| Compound | Symmetry | Functional | Result |
|---|---|---|---|
| Ni3MnZr2 | P63/mmc | r²SCAN | field gradient Vzz (Zr) 1.71 ×10²¹ V/m²; field gradient's asymmetry (Zr) 0.24; quadrupole coupling size (Zr) 7.29 MHz; highest NQR line (Zr) 2.16 MHz; field gradient Vzz (Mn) -3.24 ×10²¹ V/m²; field gradient's asymmetry (Mn) 0.01 |
| LiAgSe | Pmn21 | r²SCAN | field gradient Vzz (Se) 7.06 ×10²¹ V/m²; field gradient's asymmetry (Se) 0.97 |
| LaInMo2O8 | P-3m1 | r2SCAN+U | field gradient Vzz (La) -12.8 ×10²¹ V/m²; field gradient's asymmetry (La) 0.00; quadrupole coupling size (La) 63.6 MHz; highest NQR line (La) 13.6 MHz; field gradient Vzz (In) -4.49 ×10²¹ V/m²; field gradient's asymmetry (In) 0.00 |
| Mn2NiAuN | P4/mmm | r²SCAN | field gradient Vzz (Mn) -6.68 ×10²¹ V/m²; field gradient's asymmetry (Mn) 0.19; quadrupole coupling size (Mn) 53.3 MHz; highest NQR line (Mn) 15.9 MHz; field gradient Vzz (Ni) 1.39 ×10²¹ V/m²; field gradient's asymmetry (Ni) 0.00 |
| HfNiGa2 | Cmcm | r²SCAN | field gradient Vzz (Hf) -7.84 ×10²¹ V/m²; field gradient's asymmetry (Hf) 0.08; quadrupole coupling size (Hf) 639 MHz; highest NQR line (Hf) 137 MHz; field gradient Vzz (Ni) 3.15 ×10²¹ V/m²; field gradient's asymmetry (Ni) 0.58 |
| ZrPt5Si | P4/mmm | r²SCAN | field gradient Vzz (Zr) -0.14 ×10²¹ V/m²; field gradient's asymmetry (Zr) 0.00; quadrupole coupling size (Zr) 0.575 MHz; highest NQR line (Zr) 0.172 MHz; field gradient Vzz (Si) 0.89 ×10²¹ V/m²; field gradient's asymmetry (Si) 0.00 |
| C20H8F12N2O8Ru2 | P-1 | r2SCAN+rVV10 | field gradient Vzz (N) -6.99 ×10²¹ V/m²; field gradient's asymmetry (N) 0.24; quadrupole coupling size (N) 3.45 MHz; highest NQR line (N) 2.80 MHz; field gradient Vzz (Ru) 7.04 ×10²¹ V/m²; field gradient's asymmetry (Ru) 0.20 |
| YInBi2 | P4/mmm | r2SCAN+rVV10 | field gradient Vzz (Y) -1.73 ×10²¹ V/m²; field gradient's asymmetry (Y) 0.00; field gradient Vzz (In) 3.42 ×10²¹ V/m²; field gradient's asymmetry (In) 0.00; quadrupole coupling size (In) 63.9 MHz; highest NQR line (In) 10.6 MHz |
| Mo2Sm2C3 | C2/m | r²SCAN | field gradient Vzz (Mo) -5.18 ×10²¹ V/m²; field gradient's asymmetry (Mo) 0.08; quadrupole coupling size (Mo) 2.76 MHz; highest NQR line (Mo) 0.826 MHz |
| In3Mn2Zr3 | P-62m | r²SCAN | field gradient Vzz (Zr) 6.86 ×10²¹ V/m²; field gradient's asymmetry (Zr) 0.33; quadrupole coupling size (Zr) 29.2 MHz; highest NQR line (Zr) 8.58 MHz; field gradient Vzz (Mn) 1.29 ×10²¹ V/m²; field gradient's asymmetry (Mn) 0.00 |
| Rh4La2CaSb3 | P-4m2 | r²SCAN | field gradient Vzz (Ca) 3.48 ×10²¹ V/m²; field gradient's asymmetry (Ca) 0.00; quadrupole coupling size (Ca) 3.43 MHz; highest NQR line (Ca) 0.736 MHz; field gradient Vzz (La) 6.01 ×10²¹ V/m²; field gradient's asymmetry (La) 0.60 |
| Ba2PrInSe5 | Cmc21 | r2SCAN+rVV10 | field gradient Vzz (In) 9.42 ×10²¹ V/m²; field gradient's asymmetry (In) 0.86; quadrupole coupling size (In) 176 MHz; highest NQR line (In) 27.5 MHz |
| Al2Fe3Si | P63/mmc | r²SCAN | field gradient Vzz (Si) -6.26 ×10²¹ V/m²; field gradient's asymmetry (Si) 0.00 |
| In4ZnBa3 | Pmmn | r²SCAN | field gradient Vzz (Zn) 4.63 ×10²¹ V/m²; field gradient's asymmetry (Zn) 1; quadrupole coupling size (Zn) 13.7 MHz; highest NQR line (Zn) 3.61 MHz |
| InRh7 | Fm-3m | r²SCAN | field gradient Vzz (In) 0.00 ×10²¹ V/m² |
| ZnPd4Mg2Y | R-3m | r²SCAN | field gradient Vzz (Zn) -2.38 ×10²¹ V/m²; field gradient's asymmetry (Zn) 0.00; quadrupole coupling size (Zn) 7.02 MHz; highest NQR line (Zn) 2.11 MHz |